Simulation summary

Calculations on BaTeSe (C2, #5) with r2SCAN+rVV10 yield an electron effective mass of 0.21 mₑ.
With r2SCAN+rVV10, we obtain for Na2Sr3Br8 (C2/m, #12) a conduction-band density-of-states effective mass of 0.36 mₑ, an effective density of states for electrons at T = 300 K of 5.5e+18 cm^-3, an energy separation to the next conduction band of 0.51 eV, a hole effective mass m_h* of 2.9 mₑ, a density of states effective mass of holes of 3.8 mₑ and an effective density of states at the valence band edge at 300 K of 1.8e+20 cm^-3.
With r2SCAN + SOC, we obtain for tetragonal cesium tin bromide a spin-splitting energy ΔE (VB) of 0.00 meV, a valence-band spin-splitting coefficient α of 0.00 eV Å, a Δ_SO (conduction band) of 0.48 eV, a conduction-electron spin splitting of 0.00 meV and a spin-splitting parameter α of the conduction band of 0.00 eV Å.
With r2SCAN+U, we obtain for RaSrMnAmO6 (F-43m, #216) a Mn spin moment magnitude (with SOC) of 2.75 Bohr magnetons and an Am spin moment magnitude (with SOC) of 4.26 Bohr magnetons.
Calculations on Sb2CNH3F14 (P21/m, #11) with r2SCAN + SOC yield a spin-splitting energy ΔE (VB) of 0.00 meV, a valence-band spin-splitting coefficient α of 0.00 eV Å, a conduction-electron spin splitting of 0.00 meV and a spin-splitting parameter α of the conduction band of 0.00 eV Å.
Calculations on PrNiSb2 (P4/nmm) with r²SCAN yield a hyperbolic window width of 0.00 eV and an average interband ε₂ between 800 and 2500 nm of 37.
With r2SCAN shifted to the HSE06 gap, we obtain for Sr2YPaN4 (P2/m) a refractive index at 589 nm at 7° to the c axis of 2.73, a refractive index n for 589 nm light polarised nearly normal to the b–c plane of 2.89 and an index of refraction for b-polarized light (589 nm) of 2.96.
With r²SCAN, we obtain for HfTiInC (P-6m2, #187) a mean atomic volume of 16.3 Å³/atom.